* InAl4Sb5 (space group Imm2): PBE hole mass (harmonic mean over directions) 0.135 m_e, shear modulus (Hill average) 26.76 GPa, Young's modulus (Hill average) 67.39 GPa, Poisson's ratio (Hill average) 0.259, Vickers hardness (empirical estimate) 4.040 GPa
* Bi4Sb4S6TeSe5 (space group Pm): r²SCAN+rVV10 hole mass (harmonic mean over directions) 0.488 m_e
* Hf1 S6 Ti1 Zr1 (space group R3, no. 146): LDA hole mass (harmonic mean over directions) 0.626 m_e
* La2 O4 Zn1 (space group I4/mmm, no. 139): PBE+D3(BJ) (remark: doubtful) hole mass (harmonic mean over directions) 0.673 m_e
* Ni3 Pt1 Si4 Ti4 (space group P-43m, no. 215): TASK hole mass (harmonic mean over directions) 0.762 m_e
* Al2 In1 Lu1 O6 (space group R3, no. 146): AM05 (remark: doubtful) hole mass (harmonic mean over directions) 2.071 m_e
* Bi1 Sb1 Se1 Te2 (space group R3m, no. 160), 2D form, 1 layer: PBE+D3(BJ) hole mass (harmonic mean over directions) 0.284 m_e
* Ba4ZnCd3O4Se4 (space group Pm): PW91 hole mass (harmonic mean over directions) 0.421 m_e